Calculated properties

- SiO2 (C2/c), -2.25% biaxial strain in the (001) plane: DFT (PBE) relative change in the (001) interplanar spacing -0.045 %
- Mo<sub>6</sub>TaTi (#123), under an applied pressure of 1.5 GPa: DFT (PBE) volume change -0.636 %